Simulation summary

At the PET-OMAD-S+D3(BJ) (machine-learned potential) level, a sheet of Janus SnSSe [P3m1] (2 layers) shows a cleaving energy of 0.57 J m-2.
According to PBEsol, Ge2Si5C5 [Cm] has a formation energy from the elements of 0.55 eV per atom.
Experiment gives SiO2 (amorphous) a mean surface energy of 0.259 J/m² (296 K, surface in air, HF solution calorimetry). According to PBE, the (110) surface of orthorhombic tridymite (silica) [C2221] (film thickness 4.4 Å) has a γ_surf of 0.53 J m-2.
According to vdW-DF2, Sn2Ag2Sr(100) [I4/mmm] (film thickness 6.9 Å) (remark: doubtful) has a density of states N(E) averaged over approximately E_F ± 0.2 eV of 0.577 states/eV per atom.
According to PBE, NiAs-type titanium monosulfide(10-10) (film thickness 8.5 Å) has an electron work function of 3.89 eV.
At the PBE+D3 level, a neutral Br-on-Cl antisite (BrCl) in Sr2H2ClBr [P4mm] (cell size N_atoms = 24) shows a theoretical largest E_g near the Fermi energy of 3.705 eV and a theoretical E_LUMO − E_HOMO of 3.705 eV.
According to PBEsol, Al4ZnNi [I422] has a lowest optical-branch frequency at the BZ center (negative for an imaginary mode) of 137.3 cm⁻¹.
According to vdW-DF2, Ni3Cl5Br [Cm] has a V/N of 22.9 Å^3/atom.
According to LDA, Hf4CN2 [I4/mmm] has a lowest optical-branch frequency at the BZ center (negative for an imaginary mode) of 130.3 cm⁻¹.
According to r2SCAN, MoGeO4 [Cmmm] (remark: not the ground state) has a density of states N(E) averaged over approximately E_F ± 0.2 eV of 0.229 states/eV per atom, a spin polarisation of the electronic states near the Fermi level of 65.70 % and a highest spin magnetic moment among all atomic sites of 0.956 μ_B.
Measurements on ZrSiO4 (body-centred tetragonal, I41/amd) find a band gap of 6.5 eV (approximate). According to PBEsol, zirconium silicate [Pmc21] has a theoretical energy gap of 4.47 eV.
At the vdW-DF-cx level, Ti2GeSi3(100) [C2] (film thickness 8.4 Å) shows a density of states N(E) averaged over approximately E_F ± 0.2 eV of 0.490 states/eV per atom.
According to PBEsol, Zr-site Hf (HfZr) in CuZrSiAs [P4/nmm] (with 25% hafnium) has a lattice constant a of 3.633 Å, a cell length c of 9.513 Å, a mean distance between the dopant and its 8 nearest neighbours of 2.756 Å and a ΔV_atom/V_atom of -0.381 %.
According to PBE, NiAs-type vanadium phosphide(10-10) [P63/mmc] (film thickness 10.7 Å) has an electron work function of 4.74 eV.
At the PBEsol level, the (11-20) surface of Zn3SSe2 [P3m1] (6.0 Å film) shows a VBM depth below vacuum of 5.86 eV.
According to PBEsol, PdPtSe4(010) [P21/c] (film thickness 8.9 Å) has an average nearest-neighbour interatomic distance of 2.385 Å, a distance between the top and bottom atomic planes of the slab of 7.741 Å and a minimum nearest-neighbour distance of 2.366 Å.